First-principles data

zinc-blende GeC (#216) by SCAN => CBM effective mass 0.31 m_0
ordered Sc0.5Ga0.5N (#166) by PBEsol => static dielectric constant ε_0 46.1
Ga2O3 (#160) by GW (G0W0@PBE) => computed minimum vertical band gap 3.539 eV [measured: Ga2O3 (β, C2/m): smallest direct gap = 4.9 eV (ARPES)]
Cd3SeTe2 (#44), +1.5% isotropic strain within the (001) plane by HSE06@PBE => computed band-gap energy 1.27 eV
CaSrAsCl (#47) by PET-OMat-S (machine-learned potential) => heat of formation -1.65 eV/atom
SnCdO2 (#99) by r²SCAN+rVV10 => density 6.592 g/cm^3, mean nearest-neighbor separation 2.178 Å, a-axis lattice constant 3.871 Å, c lattice constant 4.422 Å, average distance from the O site to its 4 nearest neighbors 2.192 Å
NbHfO4 (#115), uniaxial [110] strain of -1.2% by PBE => a-axis lattice constant 3.565 Å, c lattice constant 5.158 Å, density 8.495 g/cm^3, mean nearest-neighbor separation 2.047 Å, minimum first-shell coordination distance d_min of Hf 2.057 Å, longest Hf bond length in the first coordination shell 2.057 Å
ordered Mg0.5Cd0.5Se0.25Te0.75 (#42), +2.4% (001) biaxial strain, out-of-plane dimension fixed by PBEsol (remark: doubtful) => one-third of the trace of the high-frequency dielectric tensor 6.881, static refractive index n(0) averaged over directions 2.623
Ga6P5As (#25), +1.6% isotropic strain within the (100) plane by PBE => energy relative to the unstrained structure 5.121 meV atom⁻¹, average in-plane stress (tensile positive) 2.514 GPa
Ag3Ca3PAs2 (#174) by PBE+rVV10L (remark: doubtful: it includes the strain energy of another functional's geometry) => heat of formation -0.78 eV/atom
Y3Sc4InN8 (Pm), at 3 GPa by HSE06 => computed minimum vertical band gap 1.479 eV
Sn2VHfS8 (#12) by HSE06 => magnetization M 0.08 Bohr magnetons per atom
Al2LuLaO6 (#155) by LDA => density 7.649 g/cm^3, mean nearest-neighbor separation 1.956 Å, a-axis lattice constant 5.244 Å, c lattice constant 12.69 Å, average distance from the Lu site to its 3 nearest neighbors 2.187 Å
Sc2TaNbO8 (C2) by B3LYP => computed band-gap energy 5.15 eV
Mo2W (#164), +3.6% isotropic strain within the (0001) plane by r²SCAN+rVV10 => computed band-gap energy 0.00 eV
CrNbN2 (#25), uniaxial [001] strain of +2.4% by PBEsol => a-axis lattice constant 2.724 Å, cell parameter along the b axis 2.793 Å, c lattice constant 4.954 Å, density 7.619 g/cm^3, mean nearest-neighbor separation 2.108 Å, minimum first-shell coordination distance d_min of N 2.091 Å
LuLaO3 (#156), -2.4% (0001) biaxial strain, out-of-plane dimension fixed by PBE => wavenumber of the lowest-lying optical phonon at the Brillouin zone centre (negative if imaginary) 100.2 cm⁻¹
Mg2SiO4 (#139) by PBE => heat of formation -2.46 eV/atom [measured: Mg2SiO4 (forsterite, Pnma): formation enthalpy = -2170.4 kJ/mol, or -3.2135 eV/atom (298.15 K)]
Ni2LaGe2 (#139) by PBEsol => heat of formation -0.73 eV/atom
SnSi2 (P3m1) by PET-OMat-S (machine-learned potential) => heat of formation 0.17 eV/atom
ordered Mg0.5Zn0.5O (#187), uniaxial [0001] strain of +1.6% by revPBE+D3(BJ) => wavenumber of the lowest-lying optical phonon at the Brillouin zone centre (negative if imaginary) 200.1 cm⁻¹
VMoP2I2 (#187), under 1.5 GPa by HSEsol (remark: doubtful) => magnetization M 0.52 Bohr magnetons per atom
ScGe2SbSe5 (#156) by LDA => harmonic mean of the directional hole effective masses 0.722 m_0
WSeTe, sheet, +2.25% uniaxial strain along a shortest lattice vector, other dimensions held by PBEsol (remark: doubtful) => electron affinity (EA) 4.01 eV